DFT results

crystal, symmetry, system, functional, static ε_r, lab value
CsNaMg2As2, No. 99, -, r²SCAN+D4, 11.8, -
CaGeO3 perovskite, No. 62, -1.5% (100) biaxial strain, DFT (PBEsol), 17.4, "CaGeO3 (perovskite, Pnma): static permittivity = 25 (approximate, decompressed high-pressure phase, infrared reflectivity)"
In6WO12, No. 148, -, r²SCAN+D3(BJ)-ATM, 34.4, -
GaNbO4, C2/m, "+1.5% biaxial strain in the (001) plane, other dimensions held", r2SCAN meta-GGA, 17.5, -